formula; symmetry; case; functional; remark; static permittivity
Sr3S2Te; P-3m1; -; PBEsol; -; 12.1
Ba2CdTeO6; R-3; +3.6% biaxial strain in the (0001) plane, other dimensions held; PBEsol; doubtful; 24.7
Fr2NbOF5; I4mm; -; PBEsol; -; 7.7
LuInF4; C2/c; -; r²SCAN; -; 17.5
ordered Hg0.2Zn0.8Te; I-4; -; PBEsol; doubtful; 13.4
CsCaBrCl2; P4/mbm; -; r²SCAN; -; 8.0
Sr2HgO2Cl2; C2/m; -1% biaxial strain in the (001) plane; r²SCAN; -; 14.1
CaO2; C2/c; -; r²SCAN; -; 9.0
FrBiF6; R-3; -; PBEsol; -; 6.0
ZnGa2Te2Se2; C2; -; PBEsol; doubtful; 12.6
Ba2Cu3AgO4; C2/m; uniaxial [010] strain of +2%, laterally clamped; PBEsol; -; 17.9
BaSiP2O8; C2/m; external pressure of 6 GPa; PBEsol; -; 7.9
Fr2CaH4; I4/mmm; -; r²SCAN; -; 8.3
Lu5TlWO12; P1; -; r²SCAN; -; 22.2
CaBrF; F-43m; -; r²SCAN; -; 33.1
Li2CdSiSe2STe; Cm; under biaxial strain of +1.6% in the (001) plane; r²SCAN; -; 8.7